Computed values

At the r²SCAN + Boltzmann transport level, WC-type tantalum nitride (remark: this method missed its lab check) shows an electron mean free path in the a direction at 295 K, as the ρλ product over the electron-phonon resistivity of 73.5 nm, an EMFP at 295 K, ∥ c (ρλ product / phonon-limited resistivity) of 86.2 nm, a λ_e along a (current-weighted, T = 295 K) of 107 nm and a λ_e along c (current-weighted, T = 295 K) of 121 nm.

According to r²SCAN+rVV10, bis(ethylcyclopentadienyl)ruthenium adsorbed on a full inhibitor layer of trimethylamine (bound by NMe3 → C3H8N* + ½ H2; 3.2 per nm²), less one molecule per cell, on clean ruthenium (0001) surface (A = 1.57 nm² per cell) (remark: not checked against measurements) has a molecular adsorption energy (negative if bound) of -0.98 eV.

According to r²SCAN+rVV10, a freestanding (001)-oriented monoclinic ZrO₂ (P21/c) thin film with a thickness of 6 cation layers (1 HCl adsorbed on each surface per 27 Å² cell) (remark: not checked against measurements; sensitive to the arrangement of H) has a cation interlayer distance d_1,2, counted from the higher-vacuum-level face of 2.574 angstrom, a cation interlayer distance d_2,3, counted from the higher-vacuum-level face of 2.603 angstrom, a cation interlayer distance d_3,4, counted from the higher-vacuum-level face of 2.600 angstrom, a cation interlayer distance d_4,5, counted from the higher-vacuum-level face of 2.601 angstrom and a cation interlayer distance d_5,6, counted from the higher-vacuum-level face of 2.573 angstrom.

At the r2SCAN meta-GGA level, an O atom (bonded to 3 In and 1 Ga; 3.28 Å from the defect) at an O vacancy holding one H (charge -1; as H on metal; the missing O was bonded to 3 In and 1 Zn; nearest metals Zn at 1.9 Å, In at 2.2 Å, In at 2.6 Å, In at 3.1 Å and Zn at 3.7 Å) in amorphous indium gallium zinc oxide with an atomic ratio of In:Ga:Zn = 1:1:2 (remark: not checked against measurements; a learned potential made the glass; metals trap two of the electrons, and in HSE06 such forms are almost never as stable as charge +1; includes a lasting rearrangement of the glass; without the cell's charged background, about 0.2 eV higher per unit of positive charge; with the core hole its sign may differ) shows an initial-state O 1s core-level binding energy shift relative to the O average in the defect-free film of 0.59 eV and an initial-state ΔBE(O 1s) vs. the same atom without the defect of -0.12 eV.

According to ωB97M(2)//PBE0-D3(BJ), the gas-phase reaction [Mo(NMe2)5]2 → 2 Mo(NMe2)5 (remark: not checked against measurements; a ground state's spin is unsure; the dimer is a loose pair) has an enthalpy change of dissociation at 298 K of 26.3 kJ mol⁻¹.

At the HSE06 hybrid DFT level, an As atom with a dangling bond and two back bonds to Ga near the boundary between Al₂O₃ and As-terminated (001) GaAs (depth 0.7 Å in the GaAs, upper As-terminated (001) face against Al₂O₃, interface 1) (remark: one site in one model; a metastable level; this method failed its lab check on Si and SiC; includes rebonding) shows a position of the vertical 0 → +1 level above the top of the valence band of GaAs of 0.21 eV, an E(q = +1, geometry of q = 0) − E(q = +1, relaxed geometry) of 0.84 eV and a ΔQ between the relaxed geometries of charge states +1 and 0 of 5.0 amu^½ Å.

According to r²SCAN+rVV10//rev-vdW-DF2, the reaction TiI4* + SiH3* → TiI3* + SiH3I* on Si-terminated TiSi(210) (axes b < c < a) (remark: this method puts whole depositions too far uphill) has a reaction energy with each species adsorbed separately of -0.15 eV.

At the r2SCAN meta-GGA level, an In atom (bonded to 5 O at 2.09 to 2.22 Å) in amorphous indium gallium zinc oxide with an atomic ratio of In:Ga:Zn = 5:1:6 (undefected host, quenched structure no. 2) (remark: such values missed their lab check, which had only other elements; a learned potential made the glass; the sign means little, as η is near 1) shows a ¹¹⁵In quadrupolar coupling constant C_Q of -147 MHz and an EFG asymmetry parameter η of 0.99.

According to r²SCAN-D4//ωB97X-D3(BJ), the gas-phase dissociative electron attachment e⁻ + SnH2Et2 → SnHEt2 + H⁻ (remark: not checked against measurements) has a thermochemical reaction threshold ΔE(0 K) of 2.41 eV.

According to r²SCAN-D4//ωB97X-D3(BJ), the gas-phase dissociative electron attachment e⁻ + Rh(CO)(PMe3) → Rh(PMe3)⁻ + CO (remark: not checked against measurements) has a thermochemical reaction threshold ΔE(0 K) of 1.58 eV.

At the scalar-relativistic PBE0 level, an isolated neutral B–Hg atom pair (lowest-energy electronic solution found, head-on encounter, energy as E_CM) (remark: not checked against measurements) shows a minimum internuclear distance at a collision energy of 1000 eV of 0.4311 angstrom and a minimum internuclear distance at a collision energy of 3000 eV of 0.2816 angstrom.

According to PBE0-D3(BJ)/SMD//B3LYP-D4, F⁻-mediated splitting of Si(OH)₃-GeH₃ (SiGe model cluster) at its Si–Ge bond under aqueous conditions (microsolvated by 3 extra waters, 1 mol/L etchant, associative route) (remark: this method missed its lab check; the change with temperature is unreliable; ωB97M-V's barriers for Ge and SiGe are far above those from measured etch rates) has a log10 of the Eyring rate constant per bond (s⁻¹) at 80 °C and 1 M etchant of 5.1.

According to r2SCAN meta-GGA, interstitial H in amorphous In-Zn-O with an In/Zn atomic ratio of 1/3 (mean across sites) (remark: a learned potential made the glass; not checked against measurements; leaves out levels buried in the valence band, so may be too shallow; some of its traps are shallow in r2SCAN, and may ionise in a larger cell) has a filled Kohn-Sham defect level relative to the conduction band minimum (charge -1, as a hydroxyl beside two trapped electrons) of 0.11 eV.

According to r²SCAN-D4//ωB97X-D3(BJ), the gas-phase ion-pair formation e⁻ + ZnH(NHtBu) → Zn(NHtBu)⁺ + H⁻ + e⁻ (remark: not checked against measurements) has a thermochemical reaction threshold ΔE(0 K) of 10.10 eV.

At the ωB97M-V//ωB97X-D3(BJ) level, gaseous Mo(iPrCp)H⁺ (cation of: hydrido(isopropylcyclopentadienyl)molybdenum) (remark: a ground state's spin is unsure) shows a spin degeneracy of the electronic ground state of 4.

According to PBEsol ΔSCF on r²SCAN+rVV10 geometries, a B atom (bonded to 3 Cl, and to 3 Mo of the surface) of intact adsorbed BCl3 on bare Mo(110) (coverage 0.89 per nm²) (remark: not checked against measurements; at best metastable, as a reacted form is lower) has a B 1s BE shift from B with 3 bonded Cl neighbors in BCl₃ vapor (WF of the adsorbate-free surface added) of -3.32 eV.